Computed values

r2SCAN+rVV10 predicts that an F atom (bonded to 3 Mg of the surface) of reacted XeF2 (split into Xe (with no bond to the surface) and 2 × F (on Mg)) on MgO(100) (clean surface) (at a coverage of 0.71/nm²) (remark: other products may be lower) has a shortest adsorbate–surface F–Mg distance of 2.01 angstrom, a length of the longest bond from fluorine to surface magnesium of 2.29 angstrom and a height above the topmost non-hydrogen atom of the adsorbate-free surface of 0.6 angstrom.